Calculated properties

Q: What does optB88-vdW//r²SCAN+rVV10 give for MoO2Cl2 adsorbed on a full inhibitor layer of butanoic acid (bound by nPrCOOH + OH* → C4H7O2* + H2O; 3.4 per nm²), less one molecule per cell, on a-SiO<sub>2</sub> with a surface OH coverage of 4.1 per nm² (cell footprint 1.45 nm²) (remark: not checked against measurements; one patch of a glass that a learned potential made; the slab has a lower form)?
A: The non-dissociative adsorption energy (negative if bound) is -0.84 eV.

Q: What does RPBE//r²SCAN+rVV10 give for 1-hexyne adsorbed on bare (110) face of tungsten (cell footprint 1.13 nm²) (remark: not checked against measurements)?
A: The non-dissociative adsorption energy (negative if bound) is -3.24 eV.

Task: estimate the optB88-vdW//r²SCAN+rVV10 result for triisobutylaluminium adsorbed on bare (0001) face of ruthenium (cell footprint 1.57 nm²) (remark: not checked against measurements).
Answer: non-dissociative adsorption energy (negative if bound) -2.61 eV